crystal, case, functional, remark, electron barrier shift (positive for an increase in effective work function) [eV]
Ti vacancy in a stack of amorphous HfO2 between TiN(001) electrodes with 5.2 more O per nm², "topmost electrode plane facing the oxide at interface 1, 5 N + 1 O ligands, Ns = 8.6×10¹³ cm⁻²", DFT (r2SCAN), one site in one model; includes another atom's leaving its site; only its sign was checked against measurements, 0.00